Computed values

Formula; Case; Functional; Remark; Result
dissociation of adsorbed CHNH₂ into adsorbed CHNH and H on Mo(111); -; rev-vdW-DF2; -; "N-H distance in the transition state (breaking bond) 1.47 Å; magnitude of the transition state's imaginary frequency (rigid slab) 1321 cm-1; net Bader charge on the adsorbate in the transition state -0.96 e; zero-point correction to the forward barrier -0.25 eV"
reaction NH* + O* → OH* + N* on Sc/Si-terminated ScSi(010) (axes c < a < b); -; rev-vdW-DF2; -; "N-H distance in the transition state (breaking bond) 1.35 Å; H-O distance in the transition state (forming bond) 1.22 Å; magnitude of the transition state's imaginary frequency (rigid slab) 1373 cm-1; net Bader charge on the adsorbate in the transition state -2.59 e; zero-point correction to the forward barrier -0.11 eV"
surface reaction Hf(NH₂)I₄_ads → Hf(NH)I₄_ads + H_ads on HfN(100), Hf/N termination; -; rev-vdW-DF2; the program warned about an electronic state; "N-H distance in the transition state (breaking bond) 1.43 Å; magnitude of the transition state's imaginary frequency (rigid slab) 1391 cm-1; net Bader charge on the adsorbate in the transition state -1.02 e; zero-point correction to the forward barrier -0.15 eV"
reaction Ta((CH3)3CN)(N(CH3)2)(NH3)* → Ta((CH3)3CN)(HN(CH3)2)(NH2)* on N-terminated ε-TaN(10-11); -; rev-vdW-DF2; -; "N-H distance in the transition state (breaking bond) 1.33 Å; N-H distance in the transition state (forming bond) 1.29 Å; magnitude of the transition state's imaginary frequency (rigid slab) 1322 cm-1; net Bader charge on the adsorbate in the transition state 0.33 e; zero-point correction to the forward barrier -0.16 eV"
splitting of surface-bound NH into adsorbed hydrogen and nitrogen atoms on Ru(101̄5); -; rev-vdW-DF2; -; "N-H distance in the transition state (breaking bond) 1.45 Å; magnitude of the transition state's imaginary frequency (rigid slab) 1200 cm-1; net Bader charge on the adsorbate in the transition state -0.78 e; zero-point correction to the forward barrier -0.15 eV"
loss of one H atom from adsorbed CHNH to the surface, forming HCN* and H*, on Si-terminated WSi₂(112) in the tetragonal phase; -; rev-vdW-DF2; -; "N-H distance in the transition state (breaking bond) 1.47 Å; magnitude of the transition state's imaginary frequency (rigid slab) 1290 cm-1; net Bader charge on the adsorbate in the transition state -1.38 e; zero-point correction to the forward barrier -0.19 eV"
Ti(NH)I₃*-to-Ti(HI)NI₂* step over the N/Ti-terminated TiN(100) facet; -; rev-vdW-DF2; -; "N-H distance in the transition state (breaking bond) 2.25 Å; I-H distance in the transition state (forming bond) 1.66 Å; magnitude of the transition state's imaginary frequency (rigid slab) 444 cm-1; net Bader charge on the adsorbate in the transition state -0.74 e; zero-point correction to the forward barrier -0.13 eV"
surface reaction NH₂CH₂CH₂NH_ads → NH₂CH₂CH₂N_ads + H_ads on NiAl(110), Al/Ni termination; -; rev-vdW-DF2; -; "N-H distance in the transition state (breaking bond) 1.40 Å; magnitude of the transition state's imaginary frequency (rigid slab) 1197 cm-1; net Bader charge on the adsorbate in the transition state -1.19 e; zero-point correction to the forward barrier -0.19 eV"
the reaction NH* → H* + N* on Rh(111) precovered with 7.9 NH per nm²; 1.01 nm² cell; rev-vdW-DF2; the layer rearranges into a higher form than its reference, and a lower one may exist; "N-H distance in the transition state (breaking bond) 1.48 Å; magnitude of the transition state's imaginary frequency (rigid slab) 1060 cm-1; net Bader charge on the adsorbate in the transition state -0.59 e; zero-point correction to the forward barrier -0.17 eV"
dissociation of adsorbed HN(CH₃)₂ into adsorbed N(CH₃)₂ and H on W(110); -; rev-vdW-DF2; -; "N-H distance in the transition state (breaking bond) 1.45 Å; magnitude of the transition state's imaginary frequency (rigid slab) 1293 cm-1; net Bader charge on the adsorbate in the transition state -0.37 e; zero-point correction to the forward barrier -0.25 eV"
surface reaction CHNH₂_ads → CHNH_ads + H_ads on CoSi₂(110), Co/Si termination; -; rev-vdW-DF2; -; "N-H distance in the transition state (breaking bond) 1.50 Å; magnitude of the transition state's imaginary frequency (rigid slab) 1265 cm-1; net Bader charge on the adsorbate in the transition state -1.27 e; zero-point correction to the forward barrier -0.23 eV"
reaction HiPr-amd* → iPr-amd* + H* on Cu(111); HiPr-amd: N,N'-diisopropylacetamidine, iPr-amd: N,N'-diisopropylacetamidinate; rev-vdW-DF2; -; "N-H distance in the transition state (breaking bond) 1.54 Å; magnitude of the transition state's imaginary frequency (rigid slab) 1112 cm-1; net Bader charge on the adsorbate in the transition state -0.34 e; zero-point correction to the forward barrier -0.21 eV"
loss of one H atom from adsorbed HN(CH₃)₂ to the surface, forming N(CH₃)₂* and H*, on Si-terminated TiSi₂ (C54) (111); -; rev-vdW-DF2; -; "N-H distance in the transition state (breaking bond) 1.52 Å; magnitude of the transition state's imaginary frequency (rigid slab) 1240 cm-1; net Bader charge on the adsorbate in the transition state -0.60 e; zero-point correction to the forward barrier -0.23 eV"
the reaction CH2NH2* → CH2NH* + H* on Al-terminated Al3Ta(110); -; rev-vdW-DF2; -; "N-H distance in the transition state (breaking bond) 1.53 Å; magnitude of the transition state's imaginary frequency (rigid slab) 1143 cm-1; net Bader charge on the adsorbate in the transition state -1.44 e; zero-point correction to the forward barrier -0.23 eV"
NH_ads → H_ads + N_ads on CoAl(110), Al/Co-terminated; -; rev-vdW-DF2; -; "N-H distance in the transition state (breaking bond) 1.56 Å; magnitude of the transition state's imaginary frequency (rigid slab) 1010 cm-1; net Bader charge on the adsorbate in the transition state -1.22 e; zero-point correction to the forward barrier -0.17 eV"
surface reaction NH₃(ads) + I(ads) → NH₂(ads) + HI(ads) on Al/Rh-terminated RhAl(110); -; rev-vdW-DF2; -; "N-H distance in the transition state (breaking bond) 2.04 Å; H-I distance in the transition state (forming bond) 1.69 Å; magnitude of the transition state's imaginary frequency (rigid slab) 95 cm-1; net Bader charge on the adsorbate in the transition state -0.51 e; zero-point correction to the forward barrier -0.18 eV"
surface reaction CNH₂* → CNH* + H* on the Al-terminated γ-TiAl(110) surface; -; rev-vdW-DF2; -; "N-H distance in the transition state (breaking bond) 1.33 Å; magnitude of the transition state's imaginary frequency (rigid slab) 1201 cm-1; net Bader charge on the adsorbate in the transition state -2.10 e; zero-point correction to the forward barrier -0.19 eV"
ALD surface step N₂H₄* + F* → NH₂NH* + HF* on Ir(111) with 11.6 nm⁻² of preadsorbed F; 1.03 nm² cell; rev-vdW-DF2; -; "N-H distance in the transition state (breaking bond) 2.01 Å; H-F distance in the transition state (forming bond) 0.98 Å; magnitude of the transition state's imaginary frequency (rigid slab) 421 cm-1; net Bader charge on the adsorbate in the transition state 0.21 e; zero-point correction to the forward barrier -0.11 eV"
formation of MoO₂(HCl)N* from MoO₂(NH)Cl* on the Mo/N-terminated (001) surface of β-Mo₂N; -; rev-vdW-DF2; -; "N-H distance in the transition state (breaking bond) 1.53 Å; Cl-H distance in the transition state (forming bond) 1.44 Å; magnitude of the transition state's imaginary frequency (rigid slab) 398 cm-1; net Bader charge on the adsorbate in the transition state -1.55 e; zero-point correction to the forward barrier -0.17 eV"
elementary step *NH₂ + *O → *NH + *OH on the Si-terminated (011) surface of PtSi (b < a < c setting); -; rev-vdW-DF2; -; "N-H distance in the transition state (breaking bond) 1.42 Å; H-O distance in the transition state (forming bond) 1.16 Å; magnitude of the transition state's imaginary frequency (rigid slab) 856 cm-1; net Bader charge on the adsorbate in the transition state -2.03 e; zero-point correction to the forward barrier -0.13 eV"
reaction of adsorbed NH with adsorbed O to give adsorbed OH and adsorbed N on the Si-terminated (110) surface of Mo₃Si; -; rev-vdW-DF2; -; "N-H distance in the transition state (breaking bond) 1.37 Å; H-O distance in the transition state (forming bond) 1.18 Å; magnitude of the transition state's imaginary frequency (rigid slab) 1061 cm-1; net Bader charge on the adsorbate in the transition state -2.48 e; zero-point correction to the forward barrier -0.12 eV"
CH₃C(CH₃)NH* → CH₃C(CH₃)N* + H* on the Si-terminated (101̄1) surface of hexagonal MoSi₂; -; rev-vdW-DF2; -; "N-H distance in the transition state (breaking bond) 1.32 Å; magnitude of the transition state's imaginary frequency (rigid slab) 1009 cm-1; net Bader charge on the adsorbate in the transition state -0.54 e; zero-point correction to the forward barrier -0.21 eV"
CH₂NH* dissociation to CH₂N* + H* over Si-terminated TiSi(210) (lattice constants b < c < a); -; rev-vdW-DF2; -; "N-H distance in the transition state (breaking bond) 1.45 Å; magnitude of the transition state's imaginary frequency (rigid slab) 1243 cm-1; net Bader charge on the adsorbate in the transition state -1.39 e; zero-point correction to the forward barrier -0.18 eV"
reaction of adsorbed NH with adsorbed O to give adsorbed OH and adsorbed N on the Si-terminated (101̄2) surface of NbSi₂; -; rev-vdW-DF2; -; "N-H distance in the transition state (breaking bond) 1.34 Å; H-O distance in the transition state (forming bond) 1.27 Å; magnitude of the transition state's imaginary frequency (rigid slab) 1433 cm-1; net Bader charge on the adsorbate in the transition state -2.80 e; zero-point correction to the forward barrier -0.13 eV"